Calculated properties

- SiO2(101) (α-cristobalite, 4.9 single silanols/nm²), band of the Hf-O stretch of OH bonded to Hf (mixed with the motion of the slab's own bonds; the highest in wavenumber of 3 such; one mode per cell) at the reacting site before the step Hf-O-H* + ZnEt2 → Hf-O-ZnEt* + C2H6 (earlier: HfCl4 binds at O-H and loses Cl as HCl, then H2O replaces the grafted group's Cl with OH, releasing HCl (three times)), 1.6 nm² per periodic cell: r²SCAN+rVV10 mean length of the stretching bonds 1.917 Å, Cartesian force constant between the bond's two atoms (along the bond) 25.1 eV/Å²